Simulation summary

Within HSE, the C_O–V_O pair in monoclinic HfO2 (charge -1, spin 1/2, on the O site with 4 Hf at a mean 2.20 Å and the O site with 3 Hf at a mean 2.08 Å, about C1 symmetry, nucleus: Hf with 6 O at 2.03 to 2.24 Å, with the most spin) is found to have an atomic spin population (Voronoi partitioning) of 0.325 electrons, a s-orbital spin population in the atom's PAW sphere of 0.007 electrons, a l = 1 component of the spin population in the atom's PAW sphere of 0.009 electrons and a Nd↑ − Nd↓ in the atom's PAW sphere of 0.138 electrons.
Interstitial Tc in diamond cubic Si in Fd-3m (charge 0, spin 1/2, about D2d symmetry, nucleus: Si with 4 Si at 2.35 to 2.36 Å, 8.17 Å from the atom with the most spin, mean of 8 alike) was studied in HSE (remark: sensitive to the k-mesh), where its atomic spin population (Voronoi partitioning) equals 0.003 electrons and its l = 1 component of the spin population in the atom's PAW sphere equals 0.001 electrons.
Within r2SCAN on HSE06 geometries, the point defect V_Si in 3C-SiC in F-43m (3C polytype, charge +1, spin 1/2, about C2v symmetry, nucleus: C with 3 Si at 1.86 to 1.87 Å, 3.44 Å from the atom with the most spin, mean of 2 alike) (remark: a lower, rearranged state exists; the state is in doubt; may be spin-contaminated) is found to have an atomic spin population (Voronoi partitioning) of -0.464 electrons.
Within r2SCAN on HSE06 geometries, the point defect Cu_Ga in wurtzite GaN in P63mc (charge +1, spin 3/2, about C3v symmetry, nucleus: Ga with 4 N at 1.94 to 1.96 Å, 6.37 Å from the atom with the most spin, mean of 6 alike) is found to have an atomic spin population (Voronoi partitioning) of 0.001 electrons.
Within r2SCAN on HSE06 geometries, the C_Si–H_i pair in beta-Si3N4 (charge 0, spin 1/2, about Cs symmetry, nucleus: N with 1 C at 1.47 Å and 2 Si at 1.77 to 1.80 Å, 1.47 Å from the atom with the most spin, mean of 2 alike) (remark: this charge is never the stable one) is found to have an atomic spin population (Voronoi partitioning) of 0.058 electrons.
P on Ga's site in zinc-blende GaAs in F-43m (charge +1, spin 1/2, about C3v symmetry, nucleus: Ga with 4 As at 2.44 to 2.49 Å, 2.49 Å from the atom with the most spin, mean of 3 alike) was studied in r2SCAN on HSE06 geometries, where its atomic spin population (Voronoi partitioning) equals 0.003 electrons.
Within r2SCAN on HSE06 geometries, the Al_Si–V_N pair in Si2N2O in Cmc21 (charge +1, spin 1/2, about C1 symmetry, nucleus: Si with 1 O at 1.62 Å and 3 N at 1.71 to 1.75 Å, 2.89 Å from the atom with the most spin) (remark: this charge is never the stable one; not fully relaxed) is found to have an atomic spin population (Voronoi partitioning) of 0.006 electrons.
Within r2SCAN on HSE06 geometries, the F_O–P_Si pair in α-quartz SiO2 (charge -1, spin 1/2, about C1 symmetry, nucleus: F with 1 Si at 1.69 Å, part of the defect, 2.64 Å from the atom with the most spin) (remark: this charge is never the stable one) is found to have an atomic spin population (Voronoi partitioning) of 0.042 electrons.